{"compound": "gaseous BMe3(SMe2)", "system": "name: (dimethyl sulfide)trimethylboron", "method": "binary-encounter-Bethe (BEB) theory on Hartree-Fock orbitals with an ωB97M-V threshold", "remark": "not checked against measurements", "total electron ionization cross section at 10 eV [Å²]": 0.0967, "total electron ionization cross section at 12 eV [Å²]": 0.704, "total electron ionization cross section at 15 eV [Å²]": 2.50, "total electron ionization cross section at 20 eV [Å²]": 7.15, "total electron ionization cross section at 30 eV [Å²]": 13.9, "total electron ionization cross section at 50 eV [Å²]": 19.4}
{"compound": "ZnS in the cubic F-43m structure with 6.25% of the Zn atoms replaced by Ga (1.6×10²¹ cm⁻³)", "system": "neutral dopants in a periodic supercell, undoped r2SCAN lattice parameters, without SOC", "method": "r2SCAN", "remark": "not checked against measurements; its carriers are neither clearly free nor bound", "total spin moment per impurity [μ_B]": 0.95, "atom-resolved magnetic moment M(Ga) [μ_B]": 0.29, "local magnetic moment on the neighbors of Ga [μ_B]": 0.36}
{"compound": "Ga2Se2Te quintuple layer of α-In2Se3 type (Se-Ga-Te-Ga-Se from the top)", "system": "relaxed from a polar start, tetrahedral metal below and octahedral metal above", "method": "PBEsol", "remark": "not checked against measurements; the polar form is unstable; another form is lower than the polar one", "lattice constant [Å]": 3.846}
{"compound": "Ni(111) with no preadsorbed species", "system": "band of the Mo-Cl stretch of Cl bonded to Mo (one mode per cell) at the reacting site after the step MoO2Cl2 → MoO2Cl* + Cl*, cell area 0.8 nm²", "method": "r2SCAN+rVV10", "remark": "the product may have lower forms", "mean length of the bonds involved in the stretch [Å]": 2.269, "Cartesian harmonic force constant k coupling the two atoms along their bond [eV/Å²]": 14.1}
{"compound": "Pt atom dissolved interstitially in amorphous HfO2", "system": "charge state -1, EF at midgap, averaged over the lowest-energy site of each cell", "method": "HSE06 on r2SCAN geometries", "remark": "not checked against measurements; a learned potential made the glass; the glass settled further in some cells", "dissolution energy with respect to a free Pt atom [eV]": -0.97}
{"compound": "Si→Sb substitution at the coincident-site-lattice interface of C54 TiSi2(001) and TiN(111) with Ti termination", "system": "1.38 nm² per solute atom, 7:19 coincidence of surface unit cells, 4.2° in-plane rotation, strain in TiN of -3.1% and -3.6%, a-axis shortest and c-axis longest", "method": "r2SCAN", "remark": "not checked against measurements; an idealized interface, with no sites tried inside the TiN; may not be fully relaxed; the host has moments that may be an artifact; the interface was relaxed in a higher electronic state", "segregation energy at the most stable site, relative to a substitutional site in bulk TiSi2 (negative = favorable segregation) [eV]": -0.57}
{"compound": "bare RuAl(110) surface", "system": "ordered monolayer of the thiol C11H24OS (R-SH → RS* + ½ H2, R = 11-hydroxyundecyl), surface density 3.19 molecules per nm², 2 in each cell", "method": "optB88-vdW on rev-vdW-DF2 geometries", "remark": "this kind of calculation missed its lab check; r2SCAN+rVV10's magnetism here may be an artefact; such changes were mostly too negative; noisy by about 0.05 eV", "ΔΦ [eV]": -1.10}
{"compound": "amorphous InGaZnO_x (In/Ga/Zn molar ratio 2/1/3)", "system": "O atom (bonded to 1 In and 3 Zn at 1.95 to 2.25 Å), defect-free, melt-quenched sample 7", "method": "r2SCAN", "remark": "such values missed their lab check; a learned potential made the glass", "NQCC C_Q for ¹⁷O [MHz]": 2.07, "η (EFG)": 0.81}
{"compound": "HCOOH* → HCOO* + H* on Ru(10-15) precovered with 1.2 dmbd nm⁻²", "system": "1.69 nm² cell, dmbd: 2,3-dimethylbutadiene", "method": "RPBE//rev-vdW-DF2", "remark": "not checked against measurements; an adsorbed state may be short-lived", "reaction energy with each species adsorbed separately [eV]": -1.38}
{"compound": "reaction of water with Ge(OH)F2-OSiH3 (SiGe oxide cluster model) that breaks the Ge–O bond in aqueous solution", "system": "extra explicit H2O: 3, medium: pure water, mechanism: associative", "method": "PBE0-D3(BJ)/SMD//B3LYP-D4", "remark": "this method missed its lab check; the change with temperature is unreliable", "log10 k (Eyring, per bond, k in s⁻¹, 80 °C, pure water)": 8.0, "log10 k (Eyring, per bond, k in s⁻¹, 160 °C, pure water)": 7.8}
{"compound": "ferroelectric strontium bismuth tantalate", "system": "Ag_i defect", "method": "r2SCAN with HSE06 band edges", "remark": "a lower state may be missing; a charge may not be stable; such peaks were too low in GaN", "free-to-bound emission peak (radiative electron capture, initial q = +2) [eV]": 1.39}
{"compound": "niobium disilicide", "space_group": "P6_222, no. 180", "system": "In_Si defect", "method": "r2SCAN", "remark": "not checked against measurements", "In impurity formation energy, referenced to bulk In and bulk Si [eV]": 1.75}